Computed values

formula	case	functional	remark	result
amorphous HfO2 with 6.7 OH per nm²	reaction Ru(acac)3 → Ru(acac)2* + acac* (Ru(acac)3 = tris(acetylacetonato)ruthenium), 2.39 nm² cell	optB88-vdW//r2SCAN+rVV10	not checked against measurements; one patch of a glass that a learned potential made	E(adsorbed products) − E(separated reactants) -0.89 eV
bare Ru(0001) slab	reaction C8H10N* + H2 → PhNMe2 + H* at a full inhibitor layer of N,N-dimethylaniline (bound by PhNMe2 → C8H10N* + ½ H2; 1.9 per nm²), 1.57 nm² periodic slab model	optB88-vdW//r2SCAN+rVV10	r2SCAN+rVV10 missed its lab check on layers' densities and losses	E(adsorbed products) − E(separated reactants) -0.64 eV; overall reaction energy, separated reactants to separated products 1.28 eV; energy required to desorb the gaseous product 1.93 eV
bare W(110) slab	reaction HfCp(NMe2)3 → Hf(C5H5)(NMe2)2* + NMe2* (HfCp(NMe2)3 = (cyclopentadienyl)tris(dimethylamido)hafnium) at a full inhibitor layer of (dimethylamino)dimethyl(octyl)silane (bound by SiMe2(nOct)(NMe2) → SiC11H26N* + CH3*; 1.3 per nm²), 1.48 nm² periodic slab model	rev-vdW-DF2//r2SCAN+rVV10	not checked against measurements; the inhibitors move aside, over an unknown barrier	E(adsorbed products) − E(separated reactants) 0.78 eV
methylated amorphous SiO2 (a model of SiOCH), with 2.8 Si-CH3 and 1.4 OH per nm², carrying the product of O-H* + Mo(C6H6)2 → O-Mo(C6H6)(C6H6·H)*	reaction Mo(C6H6)(C6H6·H)* + H2 → MoH(C6H6)* + C6H6·H2, 1.45 nm² periodic slab model	r2SCAN+rVV10	not checked against measurements; one patch of a glass that a learned potential made; the slab may have a lower form	E(adsorbed products) − E(separated reactants) 0.03 eV; overall reaction energy, separated reactants to separated products 1.12 eV; ΔE<sub>r</sub> for non-interacting reactants going to non-interacting products, with the surface annealed 0.99 eV; energy required to desorb the gaseous product 1.09 eV
bare Mo(110)	reaction MoO2Cl2 → MoOCl2* + O* at a full inhibitor layer of (dimethylamino)dimethyl(octyl)silane (bound by SiMe2(nOct)(NMe2) → SiC12H28N* + ½ H2; 2.6 per nm²), 1.54 nm² cell	optB88-vdW//r2SCAN+rVV10	not checked against measurements; other bonds change too	E(adsorbed products) − E(separated reactants) -3.43 eV
bare TiN(100)	reaction AlHMe2 → C2H6Al* + H* (by C-H scission, on the surface's metal atoms; AlHMe2 = hydridodimethylaluminium) at a full inhibitor layer of aniline (bound by aniline → C6H6N* + ½ H2; 4.5 per nm²), 1.78 nm² cell	rev-vdW-DF2//r2SCAN+rVV10	not checked against measurements; other bonds change too	E(adsorbed products) − E(separated reactants) 0.97 eV
bare Cu(111) slab	reaction [C6H6N]* + Ta(NMe2)5 → NMe2* + [C6H6N]Ta(NMe2)4 (Ta(NMe2)5 = pentakis(dimethylamido)tantalum) at a full inhibitor layer of aniline (bound by aniline → C6H6N* + ½ H2; 5.4 per nm²), less one molecule per cell,, 1.48 nm² periodic slab model	rev-vdW-DF2//r2SCAN+rVV10	not checked against measurements; a surface atom is drawn up, over an unknown barrier	overall reaction energy, separated reactants to separated products 1.63 eV
β-Si<sub>3</sub>N<sub>4</sub>(0001) with 6.0 OH/nm² and 6.0 NH/nm²	reaction O-H* + Mo(PhEt)2 → O-Mo(PhEt)(PhEt·H)* (Mo(PhEt)2 = bis(ethylbenzene)molybdenum), 1.50 nm² periodic slab model	rev-vdW-DF2//r2SCAN+rVV10	not checked against measurements; the slab has a lower form	E(adsorbed products) − E(separated reactants) -0.21 eV